{"formula": "clean AlAs(110)", "case": "reaction Ga (adatom) + Al (top layer) → Ga (top layer) + Al (adatom) (incorporation of an adatom), 1.36 nm² cell", "xc": "r2SCAN+rVV10", "average Ga–substrate bond length for Ga incorporated in the top layer [Å]": 2.49}
{"formula": "amorphous InGaZnO4 of low density (4.75 g/cm³)", "case": "In atom (bonded to 4 O; 3.34 Å from the defect) at an O vacancy holding one H (charge +1; as H on metal; the missing O was bonded to 1 In, 1 Ga and 2 Zn; nearest metals Zn at 1.7 Å, Zn at 1.9 Å, Ga at 2.2 Å, In at 2.5 Å and Zn at 3.1 Å)", "xc": "DFT-r2SCAN", "remark": "not checked against measurements; a learned potential made the glass; without the cell's charged background, about 0.2 eV higher per unit of positive charge; with the core hole its sign may differ", "initial-state chemical shift of the In 1s binding energy from its mean in the defect-free film [eV]": 0.57, "initial-state chemical shift of the In 1s XPS binding energy from the same atom's defect-free value [eV]": 0.09}
{"formula": "binding of the HO2⁻ anion to [Ru(HO2)(H2O)5]²⁺ yielding [Ru(HO2)2(H2O)4]⁺ + H2O in water", "case": "ligand, in any protonation state: peroxide", "xc": "ωB97M-V/C-PCM//B3LYP-D4 with no outer waters", "remark": "the same calculation in ωB97M-V/SMD missed its lab check", "log10 of the stability constant at 25 °C": 31.1}
{"formula": "Rh", "sg": "Fm-3m", "case": "Ar_i diffusion, Ar in 7-fold Rh coordination at the rate-determining saddle point for three-dimensional diffusion", "xc": "DFT-r2SCAN", "remark": "rough, from a coarse k-mesh", "relaxation volume ΔV_rel [Å^3]": 27.2}
{"formula": "Cu2O(100) with 5.6 bridging OH per 100 Å² (model for the native oxide on copper)", "case": "reaction O-H* + MoCl5 → O-MoCl4* + HCl at a full inhibitor layer of acetic acid (bound by AcOH + OH* → C2H3O2* + H2O; 5.6 per nm²), less one molecule per cell,, A = 1.43 nm², P = 10 Pa", "xc": "transition-state theory on rev-vdW-DF2//r2SCAN+rVV10", "remark": "not checked against measurements; an unconfirmed saddle; with estimated vibrations", "activation energy for reaction out of the adsorbed state from the Arrhenius equation at 400 °C [eV]": 1.09, "log10 of the forward rate constant from the adsorbed state (s⁻¹) at 400 °C": 5.1, "lg of the reactive collision probability at the surface at 400 °C": -7.1}
{"formula": "the reaction SiBrN(CH3)2* → N(CH3)2* + SiBr* on Si-terminated C54-TiSi2(111)", "xc": "r2SCAN+rVV10//rev-vdW-DF2", "remark": "not checked against measurements", "reaction energy with each species adsorbed separately [eV]": 0.16}
{"formula": "gaseous PtCl2⁺", "case": "quartet, cation of: platinum dichloride", "xc": "ωB97X-D3(BJ)", "center–ligand internuclear distance R(Pt–Cl) [Å]": 2.132, "Cl–Pt–Cl angle [deg]": 180}
{"formula": "fourth transition state in the aqueous cleavage of the Si-N bond of SiF3-NHSiH3 (a cluster model of silicon nitride) by HF", "case": "3 further explicit waters, etchant at 1 mol/L, associative path; at this point: Si-N breaks and H transfer", "xc": "ωB97M-V/SMD//B3LYP-D4", "Wiberg bond order (WBO) of the silicon–nitrogen bond to the leaving group": 0.03, "partial charge on the central Si from IAO population analysis [e]": 2.05, "IAO atomic charge on the departing N atom [e]": -1.03}
{"formula": "amorphous SiO2 with 4.1 OH per nm²", "case": "reaction O-H* + AlCl3 → O-AlCl2* + HCl at a full inhibitor layer of (dimethylamino)trimethylsilane (bound by SiMe3(NMe2) + H* → SiC3H9* + C2H7N; 2.8 per nm²), 1.45 nm² cell, gas at 10 Pa", "xc": "transition-state theory on rev-vdW-DF2//r2SCAN+rVV10", "remark": "not checked against measurements; one patch of a glass that a learned potential made; the slab has a lower form; with estimated vibrations", "log₁₀ of the net reaction rate per surface site (s⁻¹) at 150 °C, side reactions ignored": -7.8, "log₁₀ of the net reaction rate per surface site (s⁻¹) at 250 °C, side reactions ignored": -6.4, "log₁₀ of the net reaction rate per surface site (s⁻¹) at 350 °C, side reactions ignored": -5.4}
{"formula": "formation of Ru2Si3(s) + 7 SiI4(g) + 4 SiCl2(g) + 14 H2(g) from 2 RuCl4(g) + 14 SiH2I2(g)", "xc": "rev-vdW-DF2", "remark": "this method missed its lab check, putting depositions too far uphill", "ZPE-uncorrected reaction energy (electronic energies only) [eV]": -8.20, "thermodynamic driving force as ΔG of reaction at 200 °C, each gas at 1 bar [eV]": -12.52, "thermodynamic driving force as ΔG of reaction at 300 °C, each gas at 1 bar [eV]": -13.30, "thermodynamic driving force as ΔG of reaction at 400 °C, each gas at 1 bar [eV]": -14.10}
{"formula": "diffusion of subsurface N toward the Mo(111) surface", "case": "areal density 1.9 N atoms/nm², from the strongest binding site no more than 2.15 Å below the surface to the strongest one on it", "xc": "r2SCAN+rVV10 on rescaled rev-vdW-DF2 geometries", "overall activation energy (no ZPE) [eV]": 1.44}
{"formula": "bare (0001) face of ruthenium", "case": "HfCl4 adsorbed on a full inhibitor layer of pentanenitrile (bound by BuCN → C5H8N* + ½ H2; 2.5 per nm²), less one molecule per cell,, slab cell with a surface area of 1.57 nm²", "xc": "transition-state theory on r2SCAN+rVV10", "remark": "not checked against measurements; with estimated vibrations", "Arrhenius E_a for molecular desorption at 250 °C [eV]": 3.54, "log₁₀ of the Arrhenius prefactor for desorption of the intact molecule, in s⁻¹, at 250 °C": 17.6, "decadic logarithm of the molecular desorption rate constant in s⁻¹ at 150 °C": -24.6, "decadic logarithm of the molecular desorption rate constant in s⁻¹ at 250 °C": -16.5, "decadic logarithm of the molecular desorption rate constant in s⁻¹ at 350 °C": -11.0}
{"formula": "elementary step TiBr4(ads) + H(ads) → TiBr3(ads) + HBr(ads) on the Al-terminated (110) surface of Al3Ti", "xc": "harmonic transition-state theory on rev-vdW-DF2", "remark": "this method missed its lab check on barriers; the program warned about an electronic state; only an estimate, as no saddle converged", "log₁₀(k_1/s⁻¹), forward step, per site with θ = 1 for each adsorbed reactant, T = 200 °C": -3.1, "log₁₀(k_1/s⁻¹), forward step, per site with θ = 1 for each adsorbed reactant, T = 300 °C": -0.1, "log₁₀(k_1/s⁻¹), forward step, per site with θ = 1 for each adsorbed reactant, T = 400 °C": 2.1, "log10 of the reverse rate coefficient in s⁻¹ per surface site at 300 °C, for unit coverages of the reacting species": 11.8}
{"formula": "surface-hydroxylated m-ZrO2(-111) (4.5 OH_br/nm²)", "case": "surface Zr atom (bonded to 6 O, and to N of the adsorbate; 1.2 Å below the adsorbate-free surface's top heavy atom) beside intact adsorbed SiMe3(NHSiMe3), coverage = 0.75/nm2", "xc": "r2SCAN on r2SCAN+rVV10 geometries", "remark": "a bond of the surface opens", "atoms-in-molecules (AIM) charge on Zr in the ground state [e]": 2.66, "q_Bader(Zr) with the core hole (hole charge included) [e]": 2.69}
{"formula": "glassy Ga2O3", "case": "H on metal at an O vacancy holding one H (charge +1)", "xc": "DFT-r2SCAN", "remark": "such values missed their lab check, which had only other elements; a learned potential made the glass; some sites include a lasting rearrangement of the glass", "²H nuclear quadrupole coupling constant C_Q (mean absolute value, 12 sites) [MHz]": 0.073, "magnitude of the ²H NQCC C_Q, lowest of 12 sites [MHz]": 0.050, "maximum magnitude of the ²H quadrupolar coupling constant C_Q over 12 sites [MHz]": 0.085, "SD (1σ) of abs(C_Q) for ²H over 12 sites [MHz]": 0.010, "size of the quadrupole coupling C_Q of ²H (mean over the 4 sites where it's bonded to 1 Ga) [MHz]": 0.076, "size of the quadrupole coupling C_Q of ²H (mean over the 7 sites where it's bonded to 2 Ga) [MHz]": 0.073}
{"formula": "HfF4(100)", "case": "reaction Hf* + pyridine(g) → Hf(py)* (py = pyridine) at a top Hf atom (originally bonded to 6 F), A = 1.52 nm² per surface cell", "xc": "HSE06-D3(BJ)//r2SCAN+rVV10", "remark": "not checked against measurements", "reaction energy for uptake of the ligand [eV]": -1.81}
{"formula": "the reaction Ti(N(CH3)2)2(Cp)* → Ti(N(CH3)2)(Cp)* + N(CH3)2* on Si-terminated TiSi(210) (axes b < c < a)", "xc": "RPBE//rev-vdW-DF2", "transition-state energy relative to the adsorbed reactant [eV]": 0.15}
{"formula": "a-InZnO (In:Zn = 1:2)", "case": "H on metal at interstitial H (charge -1)", "xc": "DFT-r2SCAN", "remark": "such values missed their lab check, which had only other elements; a learned potential made the glass; some sites may ionize in a larger cell; some sites aren't minima in HSE06; some sites include a lasting rearrangement of the glass; most sites probably have a lower form", "²H nuclear quadrupole coupling constant C_Q (mean absolute value, 8 sites) [MHz]": 0.056, "magnitude of the ²H NQCC C_Q, lowest of 8 sites [MHz]": 0.031, "maximum magnitude of the ²H quadrupolar coupling constant C_Q over 8 sites [MHz]": 0.079, "SD (1σ) of abs(C_Q) for ²H over 8 sites [MHz]": 0.015}
{"formula": "W(CO)6 adsorbed on Ge(100)-(2×1), with one Cl on each dimer atom", "case": "coverage 0.78 per nm², intact", "xc": "r2SCAN+rVV10", "shortest adsorbate-surface W(ads)···Cl(surf) contact (non-bonded) [Å]": 4.09, "largest adsorption-induced change in W-C bond length [Å]": -0.012}
{"formula": "breaking of the Si-C bond in a cluster model of SiC or SiCO, Si(OH)3-CH2SiH3, through acid hydrolysis with H3O⁺ in water", "case": "2 additional explicit water molecules, 1 M etchant, direct pathway without an adduct, not the lowest path found", "xc": "PBE0-D3(BJ)/SMD//B3LYP-D4", "remark": "this method missed its lab check; probably too high, as the hydronium must stay beside the bond", "activation free energy at 25 °C (largest rise from the reactants or any earlier minimum) [kJ/mol]": 142.1}
{"formula": "polar o-phase (Pca21) HfO2 (101) film with 8 layers of metal ions and vacuum on both sides", "case": "polar along c, each face carrying 1 HF per 36 Å² surface cell", "xc": "r2SCAN+rVV10", "remark": "not checked against measurements", "E(parent bulk) − E(monoclinic P21/c bulk) [meV per cation]": 44.8}
{"formula": "a-InGaO (In:Ga = 1:5)", "case": "Ga atom (neighbours O at 1.93, 1.94, 1.97, 1.97 and 1.98 Å; nearest metal Ga at 2.84 Å; 2.22 Å from the defect) at interstitial H (charge 0; as unbonded H; nearest metals Ga at 2.2 Å, Ga at 2.9 Å, Ga at 3.0 Å, Ga at 3.1 Å and Ga at 3.1 Å)", "xc": "HSE06 on r2SCAN geometries", "remark": "a learned potential made the glass; this form is never the stable one in HSE06", "local s spin magnetization inside the PAW sphere [electrons]": -0.005, "l = 1 projected spin population in the atom's PAW augmentation sphere [electrons]": 0.003, "d-projected spin population within the atomic PAW sphere [electrons]": 0.012}
{"formula": "the intermediate in the aqueous cleavage of the Si-Si bond of Si(GeH3)2(OH)-SiH3 (a cluster model of SiGe) by HF", "case": "3 further explicit waters, etchant at 1 mol/L, associative path; at this point: adduct", "xc": "B3LYP-D4/C-PCM", "interatomic distance r(Si-Si) for the bond to the departing group [Å]": 2.349, "new Si–F bond length [Å]": 1.791, "entering group–reaction centre–leaving group bond angle [deg]": 92}
{"formula": "perovskite modification of PbHfO3", "case": "SG R3c, σ_ij = 0, pseudocubic a ≤ b ≤ c", "xc": "r2SCAN+rVV10", "lattice parameter along the a axis [Å]": 4.121, "b-axis length [Å]": 4.121, "unit-cell dimension c [Å]": 4.121, "unit-cell volume per formula unit (V/Z) [Å^3]": 69.99}
{"formula": "CH3NH adsorbed on the Ni/Si-terminated NiSi(111) surface", "xc": "rev-vdW-DF2", "shortest adsorbate-to-substrate N–Si bond distance [Å]": 1.72, "C–H bond length in the adsorbate [Å]": 1.10, "C–N bond length in the adsorbate [Å]": 1.46, "N–H bond length in the adsorbate [Å]": 1.02}
{"formula": "an O vacancy in amorphous In-Zn oxide (In:Zn = 5:1)", "case": "174-atom sample no. 1", "xc": "r2SCAN + transition-state theory", "remark": "a learned potential made the glass; not checked against measurements", "log10 of the defect diffusion coefficient in cm²/s for charge state +2 at 100 °C": -19.0, "log10 of the defect diffusion coefficient in cm²/s for charge state +2 at 200 °C": -15.5, "log10 of the defect diffusion coefficient in cm²/s for charge state +2 at 300 °C": -13.2, "log10 of the defect diffusion coefficient in cm²/s for charge state +2 at 400 °C": -11.6}
{"formula": "gas-phase reaction CH3NHCH2CH2N(CH3)CH3 → CH3N(CH3)CHCH2 + CH3NH2", "xc": "r2SCAN-D4//PBE0-D3(BJ)", "remark": "the same calculation in ωB97M-V missed its lab check on main-group barriers", "one-step enthalpy of activation, 298 K [kJ/mol]": 254.7}
{"formula": "cleavage of the Si–O bond by HF in water for the Si(OSiH3)(OH)2-OSiH3 cluster model of SiO2", "case": "associative pathway, 4 additional explicit waters, etchant concentration 1 mol/L", "xc": "r2SCAN-D4/SMD//B3LYP-D4", "remark": "this method missed its lab check", "activation free energy at 25 °C (largest rise from the reactants or any earlier minimum) [kJ/mol]": 50.0, "log10 of the per-bond transition state theory rate in s⁻¹ at 25 °C in 1 M etchant": 4.0}
{"formula": "amorphous indium gallium zinc oxide (In:Ga:Zn = 5:1:6 in atomic ratio) with interstitial hydrogen", "case": "simulation cell of 162 atoms, sample ID 5, Fermi level at the conduction band bottom, energies vs. ½H2", "xc": "DD-PBE0", "remark": "a learned potential made the glass; not checked against measurements", "E_form (q = +1, most stable site) [eV]": -0.79, "formation energy E_f at the most favorable site for charge -1, with the -1 state restricted to the hydride [eV]": 0.25, "energy of formation at the most favourable site as a hydroxyl group with two neighbouring trapped electrons (charge -1) [eV]": -0.24}
{"formula": "a-Al2O3 slab with 7.2 surface OH per nm²", "case": "MoO2Cl2 adsorbed on a full inhibitor layer of hexamethyldisilazane (bound by SiMe3(NHSiMe3) + H* → SiC3H9* + SiC3H11N; 2.7 per nm²), less one molecule per cell,, A = 1.11 nm², P = 10 Pa", "xc": "transition-state theory on HSE06-D3(BJ)//r2SCAN+rVV10", "remark": "not checked against measurements; one patch of a glass that a learned potential made; the slab has a lower form; with estimated vibrations", "log₁₀ of the equilibrium fractional surface coverage of the undissociated molecule at 400 °C, reactions excluded": -4.3}
{"formula": "Ti on Ga's site with added H near the interface of amorphous Al2O3 on amorphous InGa3Zn2O8", "case": "2.2 Å into the amorphous InGa3Zn2O8 from interface 1", "xc": "TASK", "remark": "one site in one model; shallow levels aren't counted", "equilibrium charge state for E_F = E_VBM of a-InGa3Zn2O8 [e]": 2, "most stable charge state when E_F lies at the CBM of a-InGa3Zn2O8 [e]": 0.00}
{"formula": "P at the Ir(111)/β-Si3N4(0001) coincidence interface", "case": "Γ = 1/1.60 atoms/nm², 25:3 interface supercell, twisted by 30°, Si3N4 lattice strained 3.2% and 3.2%", "xc": "DFT-PBEsol", "remark": "not checked against measurements; an idealized interface, with no sites tried inside the Si3N4", "min E_seg vs. substitutional solute in bulk Ir (E_seg < 0: segregation favored) [eV]": -2.24}